Computed values

Crystal, Case, Method, Remark, Result
gas-phase reaction Si(NMe2)(OMe)3 → Si(NMe2)(OMe)2 + OMe, -, a collision-limit estimate on PBE0-D3(BJ), not checked against measurements, log10 of the upper-bound first-order rate constant (s⁻¹) in the high-pressure limit at 200 °C -33.5; log10 of the upper-bound first-order rate constant (s⁻¹) in the high-pressure limit at 300 °C -24.3; log10 of the upper-bound first-order rate constant (s⁻¹) in the high-pressure limit at 400 °C -17.8
gas-phase reaction SiCl3(OSiH3) → SiCl3 + OSiH3, -, a collision-limit estimate on ωB97M(2)//PBE0-D3(BJ), not checked against measurements, log10 of the upper-bound first-order rate constant (s⁻¹) in the high-pressure limit at 200 °C -43.7; log10 of the upper-bound first-order rate constant (s⁻¹) in the high-pressure limit at 300 °C -32.8; log10 of the upper-bound first-order rate constant (s⁻¹) in the high-pressure limit at 400 °C -25.1
gas-phase reaction Cu(hfac)2(NHMe2) → Cu(hfac)2 + HNMe2, hfac: hexafluoroacetylacetonato, a collision-limit estimate on ωB97M-V//PBE0-D3(BJ), not checked against measurements, log10 of the upper-bound first-order rate constant (s⁻¹) in the high-pressure limit at 200 °C 8.8; log10 of the upper-bound first-order rate constant (s⁻¹) in the high-pressure limit at 300 °C 10.4; log10 of the upper-bound first-order rate constant (s⁻¹) in the high-pressure limit at 400 °C 11.6
gas-phase reaction GeCl3(acac) → GeCl3 + acac, acac: acetylacetonato, a collision-limit estimate on r2SCAN-D4//PBE0-D3(BJ), not checked against measurements, log10 of the upper-bound first-order rate constant (s⁻¹) in the high-pressure limit at 200 °C -9.7; log10 of the upper-bound first-order rate constant (s⁻¹) in the high-pressure limit at 300 °C -4.4; log10 of the upper-bound first-order rate constant (s⁻¹) in the high-pressure limit at 400 °C -0.7
the gas-phase reaction Ge(NHtBu)4 → Ge(NHtBu)3 + NHtBu, -, a collision-limit estimate on r2SCAN-D4//PBE0-D3(BJ), not checked against measurements, log10 of the upper-bound first-order rate constant (s⁻¹) in the high-pressure limit at 200 °C -9.7; log10 of the upper-bound first-order rate constant (s⁻¹) in the high-pressure limit at 300 °C -4.4; log10 of the upper-bound first-order rate constant (s⁻¹) in the high-pressure limit at 400 °C -0.7
gas-phase reaction [ZnH(OiPr)]2 → 2 ZnH(OiPr), -, a collision-limit estimate on r2SCAN-D4//PBE0-D3(BJ), not checked against measurements, log10 of the upper-bound first-order rate constant (s⁻¹) in the high-pressure limit at 200 °C 0.4; log10 of the upper-bound first-order rate constant (s⁻¹) in the high-pressure limit at 300 °C 3.6; log10 of the upper-bound first-order rate constant (s⁻¹) in the high-pressure limit at 400 °C 5.8
the gas-phase reaction [Mg(SH)2]2 → 2 Mg(SH)2, -, a collision-limit estimate on r2SCAN-D4//PBE0-D3(BJ), not checked against measurements, log10 of the upper-bound first-order rate constant (s⁻¹) in the high-pressure limit at 200 °C -1.5; log10 of the upper-bound first-order rate constant (s⁻¹) in the high-pressure limit at 300 °C 2.0; log10 of the upper-bound first-order rate constant (s⁻¹) in the high-pressure limit at 400 °C 4.4
gas-phase reaction SiH3(NMe2) → SiH2(NMe2) + H, -, a collision-limit estimate on ωB97M(2)//PBE0-D3(BJ), not checked against measurements, log10 of the upper-bound first-order rate constant (s⁻¹) in the high-pressure limit at 200 °C -24.6; log10 of the upper-bound first-order rate constant (s⁻¹) in the high-pressure limit at 300 °C -17.4; log10 of the upper-bound first-order rate constant (s⁻¹) in the high-pressure limit at 400 °C -12.3
gas-phase reaction Zr(OSiMe3)4 → Zr(OSiMe3)3 + OSiMe3, -, a collision-limit estimate on ωB97M-V//PBE0-D3(BJ), not checked against measurements, log10 of the upper-bound first-order rate constant (s⁻¹) in the high-pressure limit at 200 °C -41.2; log10 of the upper-bound first-order rate constant (s⁻¹) in the high-pressure limit at 300 °C -30.3; log10 of the upper-bound first-order rate constant (s⁻¹) in the high-pressure limit at 400 °C -22.6
gas-phase reaction TaCl5(NHMe2) → TaCl5 + HNMe2, -, a collision-limit estimate on ωB97M-V//PBE0-D3(BJ), not checked against measurements, log10 of the upper-bound first-order rate constant (s⁻¹) in the high-pressure limit at 200 °C 4.6; log10 of the upper-bound first-order rate constant (s⁻¹) in the high-pressure limit at 300 °C 7.0; log10 of the upper-bound first-order rate constant (s⁻¹) in the high-pressure limit at 400 °C 8.7
gas-phase reaction [ZnMe(NMe2)]2 → 2 ZnMe(NMe2), -, a collision-limit estimate on CCSD(T)//PBE0-D3(BJ), not checked against measurements, log10 of the upper-bound first-order rate constant (s⁻¹) in the high-pressure limit at 200 °C 2.7; log10 of the upper-bound first-order rate constant (s⁻¹) in the high-pressure limit at 300 °C 5.5; log10 of the upper-bound first-order rate constant (s⁻¹) in the high-pressure limit at 400 °C 7.4
gas-phase reaction OsCp2 → OsCp + Cp, -, a collision-limit estimate on ωB97M(2)//PBE0-D3(BJ), not checked against measurements, log10 of the upper-bound first-order rate constant (s⁻¹) in the high-pressure limit at 200 °C -52.7; log10 of the upper-bound first-order rate constant (s⁻¹) in the high-pressure limit at 300 °C -39.6; log10 of the upper-bound first-order rate constant (s⁻¹) in the high-pressure limit at 400 °C -30.5
gas-phase reaction Sr(Me-amd)2 → Sr(Me-amd) + Me-amd, "Me-amd: N,N'-dimethylacetamidinato", a collision-limit estimate on PBE0-D3(BJ), not checked against measurements, log10 of the upper-bound first-order rate constant (s⁻¹) in the high-pressure limit at 200 °C -21.7; log10 of the upper-bound first-order rate constant (s⁻¹) in the high-pressure limit at 300 °C -14.4; log10 of the upper-bound first-order rate constant (s⁻¹) in the high-pressure limit at 400 °C -9.2
gas-phase reaction InH2I → InH2 + I, -, a collision-limit estimate on CCSD(T)//PBE0-D3(BJ), not checked against measurements, log10 of the upper-bound first-order rate constant (s⁻¹) in the high-pressure limit at 200 °C -17.0; log10 of the upper-bound first-order rate constant (s⁻¹) in the high-pressure limit at 300 °C -11.3; log10 of the upper-bound first-order rate constant (s⁻¹) in the high-pressure limit at 400 °C -7.3
gas-phase reaction [InH2(NEtMe)]2 → 2 InH2(NEtMe), -, a collision-limit estimate on ωB97M-V//PBE0-D3(BJ), not checked against measurements, log10 of the upper-bound first-order rate constant (s⁻¹) in the high-pressure limit at 200 °C -2.4; log10 of the upper-bound first-order rate constant (s⁻¹) in the high-pressure limit at 300 °C 1.5; log10 of the upper-bound first-order rate constant (s⁻¹) in the high-pressure limit at 400 °C 4.2
the gas-phase reaction Nb(NEtMe)5 → Nb(NEtMe)4 + NEtMe, -, a collision-limit estimate on PBE0-D3(BJ), not checked against measurements, log10 of the upper-bound first-order rate constant (s⁻¹) in the high-pressure limit at 200 °C 1.2; log10 of the upper-bound first-order rate constant (s⁻¹) in the high-pressure limit at 300 °C 4.8; log10 of the upper-bound first-order rate constant (s⁻¹) in the high-pressure limit at 400 °C 7.3
gas-phase reaction B(SiMe3)3 → B(SiMe3)2 + SiMe3, -, a collision-limit estimate on r2SCAN-D4//PBE0-D3(BJ), not checked against measurements, log10 of the upper-bound first-order rate constant (s⁻¹) in the high-pressure limit at 200 °C -14.4; log10 of the upper-bound first-order rate constant (s⁻¹) in the high-pressure limit at 300 °C -8.3; log10 of the upper-bound first-order rate constant (s⁻¹) in the high-pressure limit at 400 °C -3.9
gas-phase reaction [AlCl2(OAc)]2 → 2 AlCl2(OAc), -, a collision-limit estimate on ωB97M-V//PBE0-D3(BJ), not checked against measurements, log10 of the upper-bound first-order rate constant (s⁻¹) in the high-pressure limit at 200 °C 3.1; log10 of the upper-bound first-order rate constant (s⁻¹) in the high-pressure limit at 300 °C 6.1; log10 of the upper-bound first-order rate constant (s⁻¹) in the high-pressure limit at 400 °C 8.1
gas-phase reaction B(NEt2)3 → B(NEt2)2 + NEt2, -, a collision-limit estimate on ωB97M-V//PBE0-D3(BJ), not checked against measurements, log10 of the upper-bound first-order rate constant (s⁻¹) in the high-pressure limit at 200 °C -28.7; log10 of the upper-bound first-order rate constant (s⁻¹) in the high-pressure limit at 300 °C -19.8; log10 of the upper-bound first-order rate constant (s⁻¹) in the high-pressure limit at 400 °C -13.5
gas-phase reaction InH2(OEt) → InH2 + OEt, -, a collision-limit estimate on r2SCAN-D4//PBE0-D3(BJ), not checked against measurements, log10 of the upper-bound first-order rate constant (s⁻¹) in the high-pressure limit at 200 °C -15.4; log10 of the upper-bound first-order rate constant (s⁻¹) in the high-pressure limit at 300 °C -9.5; log10 of the upper-bound first-order rate constant (s⁻¹) in the high-pressure limit at 400 °C -5.4
the gas-phase reaction [Ge(NMe2)2]2 → 2 Ge(NMe2)2, -, a collision-limit estimate on ωB97M(2)//PBE0-D3(BJ), not checked against measurements; at the collision or kT/h limit, log10 of the upper-bound first-order rate constant (s⁻¹) in the high-pressure limit at 400 °C 13.1
the gas-phase reaction HfMe3 → HfMe2 + Me, -, a collision-limit estimate on r2SCAN-D4//PBE0-D3(BJ), not checked against measurements, log10 of the upper-bound first-order rate constant (s⁻¹) in the high-pressure limit at 200 °C -16.3; log10 of the upper-bound first-order rate constant (s⁻¹) in the high-pressure limit at 300 °C -10.5; log10 of the upper-bound first-order rate constant (s⁻¹) in the high-pressure limit at 400 °C -6.4
gas-phase reaction SiMe3(NHtBu) → SiMe3 + NHtBu, -, a collision-limit estimate on ωB97M-V//PBE0-D3(BJ), not checked against measurements, log10 of the upper-bound first-order rate constant (s⁻¹) in the high-pressure limit at 200 °C -27.9; log10 of the upper-bound first-order rate constant (s⁻¹) in the high-pressure limit at 300 °C -19.5; log10 of the upper-bound first-order rate constant (s⁻¹) in the high-pressure limit at 400 °C -13.7
gas-phase reaction GaFCl2 → GaCl2 + F, -, a collision-limit estimate on ωB97M(2)//PBE0-D3(BJ), not checked against measurements, log10 of the upper-bound first-order rate constant (s⁻¹) in the high-pressure limit at 200 °C -38.7; log10 of the upper-bound first-order rate constant (s⁻¹) in the high-pressure limit at 300 °C -29.0; log10 of the upper-bound first-order rate constant (s⁻¹) in the high-pressure limit at 400 °C -22.2
the gas-phase reaction Os(CO)5 → Os(CO)4 + CO, -, a collision-limit estimate on r2SCAN-D4//PBE0-D3(BJ), not checked against measurements, log10 of the upper-bound first-order rate constant (s⁻¹) in the high-pressure limit at 200 °C -3.4; log10 of the upper-bound first-order rate constant (s⁻¹) in the high-pressure limit at 300 °C 0.4; log10 of the upper-bound first-order rate constant (s⁻¹) in the high-pressure limit at 400 °C 3.0
gas-phase reaction Si(NHMe)(OMe)3 → Si(OMe)3 + NHMe, -, a collision-limit estimate on r2SCAN-D4//PBE0-D3(BJ), not checked against measurements, log10 of the upper-bound first-order rate constant (s⁻¹) in the high-pressure limit at 200 °C -26.7; log10 of the upper-bound first-order rate constant (s⁻¹) in the high-pressure limit at 300 °C -18.7; log10 of the upper-bound first-order rate constant (s⁻¹) in the high-pressure limit at 400 °C -13.0
gas-phase reaction CdI → Cd + I, -, a collision-limit estimate on PBE0-D3(BJ), not checked against measurements, log10 of the upper-bound first-order rate constant (s⁻¹) in the high-pressure limit at 200 °C 1.6; log10 of the upper-bound first-order rate constant (s⁻¹) in the high-pressure limit at 300 °C 3.7; log10 of the upper-bound first-order rate constant (s⁻¹) in the high-pressure limit at 400 °C 5.2
gas-phase reaction Zn(NiPr2)2 → Zn(NiPr2) + NiPr2, -, a collision-limit estimate on ωB97M(2)//PBE0-D3(BJ), not checked against measurements, log10 of the upper-bound first-order rate constant (s⁻¹) in the high-pressure limit at 200 °C -14.2; log10 of the upper-bound first-order rate constant (s⁻¹) in the high-pressure limit at 300 °C -8.0; log10 of the upper-bound first-order rate constant (s⁻¹) in the high-pressure limit at 400 °C -3.6
the gas-phase reaction Ge(CH2SiMe3)Cl3 → GeCl3 + CH2SiMe3, -, a collision-limit estimate on r2SCAN-D4//PBE0-D3(BJ), not checked against measurements, log10 of the upper-bound first-order rate constant (s⁻¹) in the high-pressure limit at 200 °C -13.0; log10 of the upper-bound first-order rate constant (s⁻¹) in the high-pressure limit at 300 °C -7.2; log10 of the upper-bound first-order rate constant (s⁻¹) in the high-pressure limit at 400 °C -3.0
gas-phase reaction GaCl3(NMe3) → GaCl3 + NMe3, -, a collision-limit estimate on r2SCAN-D4//PBE0-D3(BJ), not checked against measurements, log10 of the upper-bound first-order rate constant (s⁻¹) in the high-pressure limit at 200 °C 1.4; log10 of the upper-bound first-order rate constant (s⁻¹) in the high-pressure limit at 300 °C 4.4; log10 of the upper-bound first-order rate constant (s⁻¹) in the high-pressure limit at 400 °C 6.5
the gas-phase reaction Hf(iBu)Cl3 → HfCl3 + iBu, -, a collision-limit estimate on r2SCAN-D4//PBE0-D3(BJ), not checked against measurements, log10 of the upper-bound first-order rate constant (s⁻¹) in the high-pressure limit at 200 °C -12.1; log10 of the upper-bound first-order rate constant (s⁻¹) in the high-pressure limit at 300 °C -6.5; log10 of the upper-bound first-order rate constant (s⁻¹) in the high-pressure limit at 400 °C -2.6
the gas-phase reaction GaH2(NMe2) → GaH(NMe2) + H, -, a collision-limit estimate on r2SCAN-D4//PBE0-D3(BJ), not checked against measurements, log10 of the upper-bound first-order rate constant (s⁻¹) in the high-pressure limit at 200 °C -19.6; log10 of the upper-bound first-order rate constant (s⁻¹) in the high-pressure limit at 300 °C -13.2; log10 of the upper-bound first-order rate constant (s⁻¹) in the high-pressure limit at 400 °C -8.7